Within PBEsol+DMFT, monoclinic CuF₃ (C2/m, #12) (-2.4% biaxial strain in the (001) plane) is found to have a largest lasting moment of a d shell in the paramagnet of 1.790 μB and a largest instantaneous moment of a d shell of 1.839 μB.
Within MACE-MPA-0 (machine-learned potential), monoclinic Cu₃Y₂AlO₆ (C2/m, #12) is found to have a volume of 13.7 Å³ per atom.
Within GW (G0W0@HSE06), tetragonal MgB₂GeN₄ (I-42m, #121) (-2.4% uniaxial strain along [100]) is found to have a computed band gap of 4.64 eV.
orthorhombic Zr₂VB₄ (Immm, #71) (on the lattice of Ta2VB4) was studied in optB88-vdW, where its density of states within about 0.2 eV of the Fermi level equals 0.371 states/eV per atom.
rhombohedral Cd₃Hg₂STe₄ (R3m, #160) was studied in DFT (PBEsol), where its shear modulus (Hill average) equals 13.92 GPa, its Young's modulus (Hill average) equals 37.74 GPa, its elastic constant C11 equals 66.23 GPa, its elastic constant C12 equals 34.31 GPa, its elastic constant C13 equals 30.05 GPa and its elastic constant C33 equals 71.50 GPa.
rhombohedral SrY₂P (R-3m, #166) (on the lattice of CaY2P) was studied in DFT (PBEsol), where its density of states within about 0.2 eV of the Fermi level equals 1.003 states/eV per atom, its mean Fermi velocity equals 2.273 10⁵ m/s, its Drude plasma energy (mean over directions) equals 2.483 eV, its Drude plasma energy (in the basal plane) equals 2.730 eV, its Drude plasma energy (along c) equals 1.897 eV and its resistivity times mean free path, ρλ (mean over directions) equals 22.09 10⁻¹⁶ Ω m².
Within DFT (PBEsol), cubic Ba₂YAsO₆ (Fm-3m, #225) is found to have a bulk modulus of 151 GPa.
rhombohedral PbZn₃Se₃Te (R3m, #160) was studied in DFT-LDA (remark: without LO-TO splitting), where its highest zone-center phonon frequency equals 229 cm⁻¹.
rhombohedral InCu₃O₂ (R-3m, #166) (at 10 GPa) was studied in hybrid DFT (HSE06), where its density of states within about 0.2 eV of the Fermi level equals 0.082 states/eV per atom.
Within DFT (r2SCAN), orthorhombic TaNb₃AsBi₃ (Pmm2, #25) (+2.4% uniaxial strain along [010]) is found to have a lowest optical phonon at the zone centre (negative if imaginary) of 42.19 cm⁻¹.
Ga4P2AsSb (Pmm2) was studied in DFT (PBEsol), where its formation energy equals -0.27 eV per atom.
cubic BaSrMgMoO₆ (F-43m, #216) (at 20 GPa) was studied in AM05, where its static dielectric constant equals 19.9.
Within rSCAN, hexagonal BaPt₃Ni₂ (P6/mmm, #191) is found to have a density of states within about 0.2 eV of the Fermi level of 0.810 states/eV per atom.
trigonal SrMg₂H₆ (P-31m, #162) was studied in DFT (r2SCAN), where its lattice constant a equals 5.138 Å, its lattice constant c equals 5.114 Å, its density equals 2.020 g/cm³, its mean distance to the nearest neighbour equals 1.997 Å and its mean distance from Mg to its 6 nearest neighbours equals 1.943 Å.
Within DFT (PBEsol), hexagonal SiO₂ (P6₃22, #182) is found to have a long-wavelength refractive index (mean over directions) of 1.476 and a birefringence (extraordinary less ordinary index) of 0.005. Experimentally, SiO2 (amorphous) has a refractive index of 1.46 (infrared). Experimentally, SiO2 (quartz, P3121) has a size of the birefringence of 0.009 (amethyst quartz).
SrCaAu2As2 (Imm2) was studied in DFT-LDA (remark: doubtful: it includes the strain energy of another functional's geometry), where its formation energy equals -0.92 eV per atom.